Calculations on the Y$_{2}$Bi$_{4}$O$_{8}$Te (001) surface [No. 139] with r²SCAN+rVV10 yield an ionization potential (IP) of 5.1 eV. Calculations on the In$_{2}$Cr$_{3}$O$_{12}$ (001) surface [No. 14] (ISPIN = 1) with r2SCAN meta-GGA yield an ionization potential (IP) of 8.2 eV. With r2SCAN meta-GGA, we obtain for the BaCa$_{2}$N$_{2}$ (01$\bar{1}$1) surface [No. 164] an ionization potential (IP) of 2.1 eV. Calculations on the Rb$_{2}$Hf$_{3}$Te$_{7}$ (0001) surface [No. 176] with r²SCAN+rVV10 yield an ionization potential (IP) of 1.8 eV.